Within HSE06, the Be_Si-N_C associate in 4H-SiC (4H polytype, charge 0, spin 1/2, on the hexagonal site of C and the hexagonal site of Si, about Cs symmetry, nucleus: C with 3 Si at 1.86 Å, with the most spin) is found to have a principal ¹³C hyperfine value (smallest in size) of 14.4 MHz, a principal ¹³C hyperfine value (middle in size) of 14.5 MHz, a principal ¹³C hyperfine value (largest in size) of 158 MHz and a core-polarization part of the isotropic ¹³C hyperfine coupling of -54.8 MHz.
Within HSE06, Y on C's site in C (Fd-3m) (charge 0, spin 1/2, about Cs symmetry, nucleus: C with 3 C at 1.46 to 1.50 Å and 1 Y at 1.94 Å, with the most spin, mean of 2 alike) is found to have a principal ¹³C hyperfine value (smallest in size) of 10.0 MHz, a principal ¹³C hyperfine value (middle in size) of 10.1 MHz, a principal ¹³C hyperfine value (largest in size) of 134 MHz and a core-polarization part of the isotropic ¹³C hyperfine coupling of -49.7 MHz.